Computed values

Formula  Symmetry  System  Theory  Remark  Energy of substitution [eV]
La₂Ir₃PdAl₄  P4̄m2  Au on the Pd site, 1-in-4 replacement  r²SCAN+SOC  doubtful: it includes the strain energy of another functional's geometry  0.58
HfSnGe₂O₈  C2/m  N on the O site (next to 1 Ge, 1 Hf and 1 Sn), 1-in-24 replacement  HSE06 hybrid DFT  -  4.91
CaPtIn₅  P4/mmm  Zn on the Pt site, 1-in-4 replacement  HSE06 hybrid DFT  -  2.27
Cu₂ZnSnSe₄  I4̄2m  Pd on the Cu site, 1-in-8 replacement  HSE06 hybrid DFT  doubtful: it includes the strain energy of another functional's geometry  1.09
KLi₆BiO₆  R3̄m  Sn on the Bi site, 1-in-4 replacement  AM05  doubtful: it includes the strain energy of another functional's geometry  -0.63
FeSi  Pm-3m  Hf substituting for Fe, 1 in 16  DFT (PBEsol)  -  3.77
ordered HfSnS₁.₅Se₂.₅  P3m1  As on the Se site (site 3 of 5), 1-in-15 replacement  vdW-DF3-opt1  doubtful: it includes the strain energy of another functional's geometry  2.02
NaCl-type HfC  -  Ir on the Hf site, 1-in-16 replacement  DFT (PBEsol)  -  4.54
In₆TeS₃Se₂  P3m1  O on the S site (site 2 of 3), 1-in-9 replacement  r²SCAN+D3(BJ)  -  -0.56
L21 VNi₂Al  -  Co on the Ni site, 1-in-16 replacement  SevenNet-l3i5 (machine-learned potential)  -  -0.03
Hf₄TiC₂N₃  Immm  S on the C site, 1-in-6 replacement  HSE06 hybrid DFT  doubtful: it includes the strain energy of another functional's geometry  1.05
CoAl₂  P4/mmm  Cd on the Al site, 1-in-16 replacement  TM  doubtful: it includes the strain energy of another functional's geometry  1.16